DFT results

Within HISS + one-dimensional multiphonon theory with HSE06 coupling, Ga on Zn's site next to a vacancy of In in InGaZnO4 [P2/m] (with its cations ordered, on the In site with 6 O neighbours at a mean 2.19 Å, net spin 1 μB at charge -1 and 0 μB at charge -2) (remark: from an extrapolated curve; near or past the s-wave limit, so it only shows fast capture; such values missed their lab check badly, and real capture can be far faster) is found to have a direct multiphonon-emission cross section for valence-band hole capture at 300 K, q = -2 of 3e-14 cm².
Within HSE06 + one-dimensional multiphonon theory, Ni<sub>Y</sub> in cubic yttria [Ia-3] (Y site, CN = 6 (O), d<sub>avg</sub> = 2.28 Å, M = 0 μB (q = +1), 1 μB (q = 0)) (remark: a lower electronic state was found; the host also self-traps holes; such values missed their lab check badly, and real capture can be far faster) is found to have a direct multiphonon-emission cross section for valence-band hole capture at 300 K, q = 0 of 1.9e-16 cm², a direct multiphonon-emission cross section for valence-band hole capture at 150 K, q = 0 of 2.5e-16 cm², a direct multiphonon-emission cross section for valence-band hole capture at 450 K, q = 0 of 1.6e-16 cm², a direct multiphonon rate coefficient for hole capture at T = 300 K into the defect with initial charge q = 0 of 1.3e-09 cm³/s and an E<sub>a</sub>(σ<sub>p</sub>) near 300 K, q = 0 before capture of -0.01 eV.
Ge on Si's site next to a vacancy of Si in 4H-SiC [P63mc] (on the hexagonal site of Si and the hexagonal site of Si, net spin 2 μB at charge 0 and 3 μB at charge -1, in a metastable form at charge 0) was studied in HSE06 + one-dimensional multiphonon theory (remark: the same atoms are lower as another defect; may be a broken-symmetry spin state; the pair isn't bound at some charges; other routes probably dominate; such values missed their lab check badly, and real capture can be far faster), where its direct multiphonon-emission cross section for valence-band hole capture at 300 K, q = -1 equals 3.5e-19 cm², its direct multiphonon-emission cross section for valence-band hole capture at 150 K, q = -1 equals 4e-19 cm², its direct multiphonon-emission cross section for valence-band hole capture at 450 K, q = -1 equals 5.4e-19 cm², its direct multiphonon rate coefficient for hole capture at T = 300 K into the defect with initial charge q = -1 equals 3.2e-12 cm³/s and its E<sub>a</sub>(σ<sub>p</sub>) near 300 K, q = -1 before capture equals 0.01 eV.
Within HSE06 + one-dimensional multiphonon theory, vanadium substituting for Ti in rutile titanium dioxide [P4<sub>2</sub>/mnm] (total spin moment of 0 μB in the +1 charge state and 1 μB in the 0 charge state) (remark: depends on the cell's size; from an extrapolated curve; other routes probably dominate; such values missed their lab check badly, and real capture can be far faster) is found to have a σ<sub>n</sub> (direct multiphonon, 300 K, q = +1) of 2.2e-16 cm², a σ<sub>n</sub> (direct multiphonon, 150 K, q = +1) of 2.8e-16 cm², a σ<sub>n</sub> (direct multiphonon, 450 K, q = +1) of 1.9e-16 cm², an electron capture coefficient C<sub>n</sub> at 300 K by direct multiphonon capture, initial charge state +1 of 2.7e-09 cm³/s and an E<sub>a</sub> of the electron capture cross section around 300 K, defect initially in charge state +1 of -0.01 eV.